First-principles data

Compound	Space group	Case	Functional	Remark	Result
MnPSe3	-	sheet	DFT-PBE	not the ground state	lattice constant a 6.401 Å; mean distance to the nearest neighbour 2.323 Å; height between the outermost atoms 3.411 Å; mean distance from P to its 4 nearest neighbours 2.226 Å
sodium antimonide Na₃Sb	No. 63	bismuth replacing antimony (Bi_Sb), -1.2% (11-20) epitaxial strain, dopant fraction 1/8	DFT-PBEsol	-	lattice constant a 5.365 Å; lattice constant b 9.077 Å; lattice constant c 9.317 Å; mean distance from the doped site to its 11 nearest neighbours 3.293 Å; change in volume per atom 0.328 %
tantalum niobium oxide TaNb₃O₈	No. 65	-	DFT-PBE	-	lattice constant a 6.985 Å; lattice constant b 7.004 Å; lattice constant c 5.859 Å; density 6.809 g/cm³; mean distance to the nearest neighbour 2.024 Å; shortest distance between two atoms 1.998 Å
ilmenite NaBiO₃	-	cadmium replacing sodium (Cd_Na), substitution level 1/6	DFT-r2SCAN	-	lattice constant a 5.649 Å; change in volume per atom 0.605 %